DFT results

PBE run on ordered Sn0.5Ge0.25Si0.25 in Cm, monoclinic, uniaxial strain ε = +1.6% along [100] finished: volume = 29.0 Å³ per atom
LDA run on ordered Mg0.75Cd0.25O in Pm-3m, cubic, biaxially strained by +2% in the (001) plane finished: calculated band gap = 0.85 eV
SevenNet-0 (machine-learned potential) run on BaFe2SnO6 in R3, rhombohedral finished: bulk modulus = 118 GPa
PBE run on Zn5SSe3Te in Imm2, +1.6% biaxial strain in the (001) plane, other dimensions held (remark: doubtful) finished: mean electronic relative permittivity = 7.602, long-wavelength refractive index (mean over directions) = 2.757